Computed values

When Oᵢ in monoclinic hafnia (charge +1, spin 1/2, about C1 symmetry, nucleus: Hf with 8 O at 2.08 to 2.28 Å, 2.17 Å from the atom with the most spin) is calculated with r²SCAN on HSE06 geometries (remark: the isotropic part lacks core polarization), the ¹⁷⁷Hf isotropic hyperfine parameter a_iso is -15.5 MHz and the ¹⁷⁷Hf dipolar HFC A_dip (A∥ = A_iso + 2A_dip) is -0.41 MHz.